First-principles data

The (001) surface of ThOTe (space group P4/nmm) was studied in r2SCAN+rVV10, where its VBM depth below vacuum equals 5.7 eV.
CuGaO2, doped with 10^20.7 cm⁻³ Na, grown at 1100 °C with anion share 1 and copper share 0.5 and 10^−2 bar of hydrogen, annealed at 400 °C was studied in r2SCAN (remark: hydrogen from H2 or its compound with the anion, whichever gives it the lower chemical potential), where its acceptor depth equals 0.452 eV.